First-principles data

With rev-vdW-DF2//r2SCAN+rVV10, we obtain for MoO2Cl2 adsorbate on dimerized Si0.5Ge0.5(100), 2×1 reconstruction, every dimer atom carrying exactly one Cl (coverage 0.82 per nm², reacted: MoO2Cl3 (with Cl from the surface, on Si)) (remark: not checked against measurements; one random arrangement of the alloy; other products may be lower) a ΔE_ads, reactive, from the gas phase (exothermic < 0) of -0.50 eV. Calculations on the reaction HF(g) → HF(surface, split or whole) on initially clean InP(110) with 8.2 adsorbed HF molecules per nm² (periodic surface cell, 1.47 nm² in area) with r2SCAN+rVV10 (remark: this method missed its lab check on metals; a rebuilt layer, which a real surface needn't reach) yield a mean energy change of the reaction on going from zero to this coverage of -1.03 eV and an avg. reaction energy, initial coverage 6.1 nm⁻², final coverage as stated of -0.88 eV. With DFT-r2SCAN, we obtain for a vacancy on the nitrogen sublattice in β-Si3N4 (q = +1, N site (3 × Si, 1.73 Å)) (remark: such values missed their lab check; the frozen core may make Si's shifts 10 to 20% too large) a mean initial-state Si 2p binding energy shift of 3 atoms at 1.7 Å from the defect centre, relative to the pristine crystal of 1.12 eV and a mean initial-state Si 2p binding energy shift of 2 atoms at 3.4 Å from the defect centre, relative to the pristine crystal of 0.47 eV. With rev-vdW-DF2//r2SCAN+rVV10, we obtain for the reaction HF(g) → HF(surface, split or whole) on AlN(10-10), with one F on each top Al and one H on each top N, after adsorbing 1.1 HF per nm² (periodic surface cell, 0.93 nm² in area) (remark: not checked against measurements) a mean energy change of the reaction on going from zero to this coverage of -0.45 eV. Calculations on monoclinic (P21/c) Hf0.5Zr0.5O2 with Gd on 12.5% and Ge on 6.25% of cation sites and compensating vacancies on 3.12% of O sites (fully relaxed, single Hf13Zr13Gd4Ge2O62 SQS) with r2SCAN+rVV10 yield a monoclinic β angle of 99.1 degrees and a V/N_cation of 35.32 Å3. Calculations on interstitial tungsten atom at a 30° Shockley partial dislocation in Si (space group Fd-3m, cubic) (Burgers vector 1/6⟨112⟩, line along ⟨110⟩, glide plane (111), core structure: glide set, with its core atoms paired along the line, one defect per 15.4 Å of line) with HSE06 on r2SCAN geometries (remark: not checked against measurements) yield a stable q (core site, E_F − E_V = E_g/2) of 0.00 e, a most stable charge state in the bulk with the Fermi level at mid-gap of 0.00 e, a (+1/0) transition level above the bulk valence band maximum for the defect at the dislocation core of 0.42 eV and a bulk defect level (+1/0) above E_v of 0.37 eV. Calculations on the reaction Ti(HF)(NH)F3* → Ti(NH)F3* + HF* on N/Ti-terminated TiN(100) with harmonic transition-state theory on optB88-vdW//rev-vdW-DF2 (remark: the same calculation in rev-vdW-DF2 missed its lab check on barriers; freeing the products takes more than this barrier; a reactant or product has no intact minimum) yield a log10(k_1/s⁻¹), forward step, T = 200 °C of 10.0, a log10(k_1/s⁻¹), forward step, T = 300 °C of 10.5 and a log10(k_1/s⁻¹), forward step, T = 400 °C of 10.9. With r2SCAN+rVV10, we obtain for the reaction Zr(py)* + 4 F* → Zr vacancy + ZrF4(py)(g) (py = pyridine) at a top Zr atom (originally bonded to 6 F) on (-111) surface of β-ZrF4 (periodic surface cell, 1.80 nm² in area) (remark: not checked against measurements; a state may be metastable) a desorption energy of the etching product of 2.91 eV. Calculations on gaseous AlF3 (name: aluminium trifluoride) with binary-encounter-Bethe (BEB) theory on Hartree-Fock orbitals with an ωB97M-V threshold (remark: not checked against measurements; its ionization threshold is unsure) yield an electron-impact TICS at 15 eV of 0.00395 Å², an electron-impact TICS at 20 eV of 0.383 Å², an electron-impact TICS at 30 eV of 1.95 Å², an electron-impact TICS at 50 eV of 3.68 Å², an electron-impact TICS at 70 eV of 4.47 Å² and an electron-impact TICS at 100 eV of 4.87 Å². With ωB97X-D3(BJ), we obtain for gaseous SnMe(CF3)⁺ (doublet, cation of: methyl(trifluoromethyl)tin) a zero-point energy of 1.325 eV. With harmonic transition-state theory on rev-vdW-DF2, we obtain for the reaction Mo(N(CH3)2)(NH)* → Mo(NH)* + N(CH3)2* on Mo/N-terminated β-Mo2N(001) (remark: this method missed its lab check on barriers) a log10(k_1/s⁻¹), forward step, T = 200 °C of -4.6, a log10(k_1/s⁻¹), forward step, T = 300 °C of -1.6 and a log10(k_1/s⁻¹), forward step, T = 400 °C of 0.6. With PBEsol ΔSCF on r2SCAN geometries, we obtain for fluorine replacing oxygen neighboring a vacancy on the zirconium sublattice in ordered Hf0.5Zr0.5O2 (space group Pc, monoclinic) (polar orthorhombic phase, Hf and Zr in alternate (001) planes, charge -1, on the O site with 2 Hf at 2.04 to 2.13 Å and 1 Zr at 2.17 Å, atom: F with 2 Hf at 2.06 to 2.13 Å and 3 O at 2.61 to 2.66 Å, part of the defect) (remark: such values missed their lab check, which had only other elements) a F 1s XPS chemical shift vs. F on the O site (q = +1) of -0.99 eV. With r2SCAN+rVV10, we obtain for lone potassium atom on a free-standing one-layer 1H-MoS2 membrane with one missing S atom in the top face (landing site when arriving from above) a net Bader charge of K of 0.88 e, a Hirshfeld spin moment of K of 0.01 Bohr magnetons, a total spin magnetic moment of 1 Bohr magnetons, a shortest potassium–sulfur distance of 3.43 Å and a shortest potassium–molybdenum distance of 3.72 Å. With transition-state theory on HSE06-D3(BJ)//r2SCAN+rVV10, we obtain for the reaction N2H4(g) + H* → N2H3* + H2(g) (exchange with a surface group; the molecule's H atom bonds to the surface group's H atom, and the rest of the molecule stays on the surface) at a surface Ga atom on otherwise unpassivated GaN(10-10) surface (slab model with a 1.32 nm² lateral cell) (remark: not checked against measurements; the barrier may be largely the molecule's release from another site) a log10 of the number of barrier crossings per second per free site from the gas at 1 Torr, 700 °C of 1.2, a log10 of the number of barrier crossings per second per free site from the gas at 1 Torr, 900 °C of 1.3, a log10 of the number of barrier crossings per second per free site from the gas at 1 Torr, 1100 °C of 1.4, a log10[k(700 °C)/s⁻¹], starting from the adsorbed state of 2.8, a log10[k(900 °C)/s⁻¹], starting from the adsorbed state of 4.6 and a log10[k(1100 °C)/s⁻¹], starting from the adsorbed state of 6.0. With PBEsol + Boltzmann transport with a constant mean free path, we obtain for Hf5Rh2In4 (space group Pbam, orthorhombic) (crystal structure from r2SCAN, cell edges c, a, b in order of increasing length) (remark: the same calculation in r2SCAN missed its lab check; the mean Hall coefficient's sign depends on the scattering that is assumed; may not be converged; so anisotropic that a polycrystal's value can lie far from the mean) a weak-field ordinary Hall coefficient at 295 K with the magnetic field along the a axis of -7.04 ×10⁻¹⁰ m³/C, a low-field ordinary Hall constant at 295 K for a field applied along the b direction (positive if hole-like) of -5.41 ×10⁻¹⁰ m³/C, a low-field ordinary Hall coeff. (295 K, B ∥ c, n-type negative) of -19.7 ×10⁻¹⁰ m³/C and an orientationally averaged weak-field ordinary Hall coefficient at 295 K of -10.7 ×10⁻¹⁰ m³/C. Calculations on an R-type WS2/MoS2 heterobilayer (WS2 on top) with AbA BcB stacking (sites lettered from the bottom, anions in capitals, strained to a common lattice, in an applied vertical field D/ε0, positive upward, atoms held fixed, steps are vacuum above minus below, without the applied field's own drop) with r2SCAN+rVV10 (remark: not checked against measurements) yield a ΔV at D/ε_0 = 2 V/nm of 2019.0 mV. With r2SCAN on r2SCAN+rVV10 geometries, we obtain for the reaction Si-O + HCl → Si-Cl + H-O of one molecule with one Si-O bond in amorphous carbon-doped silicon oxide (SiCOH) with a methyl/Si molar ratio of two thirds (represented by Si27C18O45H54) (single site chosen for a low-energy transition state: bond length 1.65 Å, Si under attack with 3 O and 1 C neighbors, departing O with 2 Si neighbors and a bond angle of 127°) (remark: the same calculation in r2SCAN+rVV10 missed its lab check on reaction energies; the glass is a bond-switching model) an energy of reaction from the separated gas molecule and glass, negative when energetically favored of 0.22 eV. With PBE0-D3(BJ)/SMD//B3LYP-D4 with no outer waters, we obtain for the aqueous conversion of [Fe(C3H4N2)(OH)(H2O)4]⁺ (octahedral, quintet, ligand bound by 1 ring N, protonated at ring N) to [Fe(C3H4N2)(OH)(H2O)3]⁺ (trigonal bipyramidal, quintet, ligand bound by 1 ring N, protonated at ring N) (balanced by liquid water; ligand, in any protonation state: pyrazole) (remark: not checked against measurements) a ΔG° at 25 °C of 1.1 kJ/mol. With transition-state theory on ωB97M-V//r2SCAN+rVV10 (no better than guessing on published processes), we obtain for the initial uptake of tricarbonyl(trimethylenemethane)ruthenium after the inhibitor trimethoxy(propyl)silane (100 Pa; a layer with a one-molecule gap in each cell wherever it stays) on (100)-oriented Si substrate (2×1, every dimer atom bonded to one H) relative to an amorphous SiO2 substrate (4.1 OH/nm²) (P_prec = 10 Pa) (remark: r2SCAN+rVV10 missed its lab check on sticking probabilities; first steps on ideal surfaces, not a film's selectivity; one patch of a glass that a learned potential made; the limits are for a further step that takes 1 s or no time; the reference surface relaxed to a lower form; the slab has a lower form; this approach missed its lab check on selectivity; uptake on H-terminated Si is rough) a log10(uptake rate on H-terminated Si / uptake rate on SiO2) at 350 °C (lower bound) of -6.3 and an upper limit on the base-10 logarithm of the ratio of precursor uptake rates on hydrogen-passivated silicon versus SiO2 at 350 °C of -3.5. Calculations on perovskite LaYbO3 (stress-free, space group Pnma, pseudocubic axes a ≤ b ≤ c) with r2SCAN+rVV10 yield a unit-cell dimension a of 4.167 Å, a b of 4.167 Å, a length of lattice vector c of 4.168 Å and a volume per formula unit of 72.32 Å3. Calculations on Ni(C2HO4)(H2O)5⁺ (aq) (octahedral, triplet, ligand bound by 1 carboxyl O, protonated at carboxyl O; ligand, in any protonation state: oxalate) with ωB97M-V/SMD//B3LYP-D4 with no outer waters yield a HOMO level of -10.328 eV, an orbital energy of the possibly diffuse LUMO of 0.457 eV, a continuum solvation energy of -370.2 kJ/mol and a dipole moment about the center of mass of 14.67 D. Calculations on a Ga atom (neighbours O at 1.94, 1.94, 1.97 and 2.11 Å; H at 1.55 Å; nearest metal Ga at 2.88 Å; 1.55 Å from the defect) at interstitial H (charge -1; as H on metal; nearest metals Ga at 1.6 Å, Ga at 2.4 Å, Ga at 2.9 Å, Ga at 3.0 Å and Zn at 3.1 Å) in Ga-Zn-O in the amorphous phase (Ga:Zn at. ratio 5:1) with r2SCAN ΔSCF (remark: not checked against measurements; a learned potential made the glass; usually not the lowest form at this charge; without the cell's charged background, about 0.2 eV higher per unit of positive charge) yield a ΔE_B(Ga 2p) with respect to the pristine-film Ga average of -0.28 eV. Calculations on the removal of one surface atom as GaBr3(g) on HBr/β-Ga2O3(010) (reconstructed, initially bare, HBr coverage 10.2 nm⁻²) (periodic surface cell, 1.37 nm² in area) with HSE06//r2SCAN+rVV10 (remark: not checked against measurements; a rebuilt layer, which a real surface needn't reach; an upper bound) yield a removal energy at the easiest site found, with any ligands taken from the surface of 0.16 eV. With rev-vdW-DF2, we obtain for the reaction C6H6* → cyclo[CCHCHCHCHCH]* + H* on Si-terminated C49-TiSi2(021) (axes a < c < b) (remark: not checked against measurements) a reaction energy at infinite separation of the adsorbed species of -0.36 eV.